DFT (LDA) predicts that Rb<sub>2</sub>TeO<sub>2</sub>F<sub>4</sub> (space group I4/m, no. 87) (-0.8% uniaxial strain along [001]) has a strain energy per atom of 0.906 meV atom⁻¹ and a longitudinal stress in uniaxial tension (+) or compression (−) of -0.126 GPa. DFT (LDA) gives diamond (carbon) (+2.4% uniaxial strain along [111]) a strain energy per atom of 10.39 meV atom⁻¹ and a longitudinal stress in uniaxial tension (+) or compression (−) of 28.07 GPa. DFT-PBEsol predicts that B1 zinc monoxide (-0.75% uniaxial strain along [001]) has a strain energy per atom of 0.332 meV atom⁻¹ and a longitudinal stress in uniaxial tension (+) or compression (−) of -1.134 GPa. DFT-PBEsol predicts that AlGa<sub>2</sub>BN<sub>4</sub> (space group P-42m, no. 111) (+2.25% shear strain between [100] and [001]) has a strain energy per atom of 2.827 meV atom⁻¹ and a shearing stress of 4.207 GPa.